{"formula": "H2O* → OH* + H*, Al/Cu-terminated η2-CuAl(001), axes b < c < a", "xc": "RPBE//rev-vdW-DF2", "remark": "not checked against measurements", "reaction energy (each species adsorbed separately) [eV]": -0.77}
{"formula": "2H-MoTe2 (space group P63/mmc) with As replacing 1% of the Te atoms (2.6×10²⁰ cm⁻³)", "case": "neutral dopants periodically arranged in the layered bulk, cell fixed to the undoped r2SCAN+rVV10 one, spin-orbit interaction omitted", "xc": "TASK on r²SCAN+rVV10 geometries", "remark": "the same calculation in HSE06 missed its lab check", "calculated change in the band gap (undoped host with as many holes in jellium) [eV]": 0.002}
{"formula": "Mo at the coincidence interface of Rh(111) with two sheets of graphene", "case": "one solute atom per 0.81 nm², matched at 13:16 surface cells, rotated by 13.9°, graphene strained by -1.6% and -1.6%", "xc": "rev-vdW-DF2", "remark": "the same calculation in r2SCAN missed its lab check; an idealized interface, with no sites tried inside the graphene", "Rice-Wang change in the work of separation per solute atom (negative if embrittling) (solute on the Rh fracture surface) [eV]": 0.02}
{"formula": "NF3 on the chlorinated monoclinic HfO2 (-111) surface (Cl: 2.3 terminal, 6.9 bridging per nm²)", "case": "molecular adsorption, coverage 0.76 nm⁻²", "xc": "r²SCAN+rVV10", "deformation energy of the surface [eV]": 0.00, "deformation energy of the adsorbate [eV]": 0.00, "interaction energy of the deformed adsorbate and surface [eV]": -0.22, "nonlocal dispersion term of the adsorption energy [eV]": -0.15, "zero-point energy change on adsorption [eV]": 0.02, "highest harmonic wavenumber of the adsorbate [cm-1]": 1048}
{"formula": "single Sr atom on unsupported 1H-phase TaS2 monolayer with one Ta atom removed", "case": "adsorbed from below", "xc": "rev-vdW-DF2", "Bader charge of Sr [e]": 1.50, "Hirshfeld moment of Sr [μB]": 0.00, "net spin moment [μB]": 0.0, "shortest Sr-S distance [Å]": 2.72}
{"formula": "monoclinic ZrO2", "sg": "P21/c", "case": "Ti_Zr–Ca_Zr pair, lowest-energy configuration for each charge state", "xc": "r2SCAN", "remark": "the pair may not be bound; the supercell may bias an open shell's anisotropy; not checked against measurements", "lowest principal value of the elastic dipole (positive if it expands the crystal) (charge -3, Fermi level at the valence band top) [eV]": 3.8, "middle principal value of the elastic dipole (positive if it expands the crystal) (charge -3, Fermi level at the valence band top) [eV]": 4.3, "highest principal value of the elastic dipole (positive if it expands the crystal) (charge -3, Fermi level at the valence band top) [eV]": 18.4}
{"formula": "polar Pca2₁ Hf0.25Zr0.75O2 containing Ba on 3.12% of cation sites together with compensating O-site vacancies on 1.56% of O sites", "case": "σ = 0, Zr24Hf7BaO63 SQS (one configuration), homogeneous P reversal through P4_2/nmc", "xc": "r²SCAN+rVV10", "remark": "not checked against measurements; the tetragonal structure is distorted; the reversed state isn't stable", "barrier to reach the tetragonal phase [meV per formula unit]": 36.0}
{"formula": "SiC", "sg": "F-43m", "case": "Nb_Si at the C core of the 30° Shockley partial dislocation, Burgers vector 1/6⟨112⟩, line along ⟨110⟩, glide plane (111), core structure: glide set, with its core atoms paired along the line, one defect per 12.3 Å of line", "xc": "r2SCAN", "remark": "this method missed its lab check in Si", "binding energy to the dislocation (positive if they attract, charge +1) [eV]": 0.94}
{"formula": "Pd2Si", "sg": "P-62m", "case": "Nb migration by the interstitial mechanism", "xc": "RPBE on r²SCAN geometries", "remark": "not checked against measurements; a lower, disordered structure isn't counted", "migration barrier (along [001]) [eV]": 2.03, "migration barrier (in all three dimensions) [eV]": 3.00, "solution energy at the highest saddle (against bulk Nb) [eV]": 3.28}
{"formula": "Si(001)-2×1 with adsorbed H on all spectator sites", "case": "band of the antisymmetric deformation of SiH3 bonded to Ge (2 modes per cell) at the reacting site after the step SiH3CH3(g) → SiH3* + CH3* (at the two atoms of one dimer (bare Si and bare Ge)), supercell cross-section 2.4 nm²", "xc": "rev-vdW-DF2", "remark": "the product may have lower forms", "harmonic wavenumber (intensity-weighted mean) [cm-1]": 907}
{"formula": "outward diffusion of N at the stepped Ru(10-15) surface", "case": "the most weakly bound atom of an adsorbed layer of 4.9 N atoms/nm² (5 per cell), with the others left on the surface, from its most stable site 2.15 to 4.3 Å deep to that up to 2.15 Å deep", "xc": "BEEF-vdW on rescaled rev-vdW-DF2 geometries", "remark": "not checked against measurements; not the effective barrier, as the route passes a lower minimum that would trap the atom", "energy of the saddle point relative to the starting site (without zero-point energy) [eV]": 0.99}
{"formula": "vapor-phase oxidative addition (OA) step CoH(PF3)3 + CH4 → CoH2(CH3)(PF3)3", "xc": "r²SCAN-D4//ωB97X-D3(BJ)", "remark": "the same calculation in ωB97M-V missed its lab check on transition metals' reaction enthalpies; the path may end in a higher isomer of the product", "reaction enthalpy at 298 K [kJ/mol]": -3.1}
{"formula": "the reaction HCHO* → HCO* + H* on Mo(110) precovered with 2.9 (CH3)3CN per nm²", "case": "1.75 nm² cell", "xc": "rev-vdW-DF2", "remark": "this method missed its lab check on clean surfaces' barriers; the clean surface's cell may differ in width", "energy of the transition state less that on the clean surface, both relative to the gas [eV]": 0.18}
{"formula": "gallium-doped ZrO2, antipolar orthorhombic phase (Pbca), 6.25% of cation sites doped, 1.56% of oxygen sites vacant as compensation", "case": "lattice-matched to the polar phase's (111) plane under 0% biaxial strain, own minimum-energy orientation, cation disorder from a single Zr30Ga2O63 SQS", "xc": "r²SCAN+rVV10", "remark": "not checked against measurements", "energy relative to the polar Pca21 film [meV per formula unit]": 3.5}
{"formula": "exit-channel complex of the gas-phase silylation Sn(N(CH3)2)4 + SiH4 ⟶ Sn(N(CH3)2)3(SiH3) + HN(CH3)2", "case": "singlet state", "xc": "ωB97X-D3(BJ)", "entropy at 298 K and 1 bar relative to the separated reactants [J/(mol K)]": -120.4, "total Hirshfeld charge on the first reactant's atoms [e]": -0.07}
{"formula": "VSi2", "sg": "P6222", "case": "P trapped at a vacancy of V", "xc": "r²SCAN+rVV10 on rescaled r²SCAN geometries", "remark": "not checked against measurements", "log10 of the vacancies per host atom needed to trap half of the P (100 °C)": -42.1, "log10 of the vacancies per host atom needed to trap half of the P (400 °C)": -23.8, "log10 of the vacancies per host atom needed to trap half of the P (800 °C)": -15.3}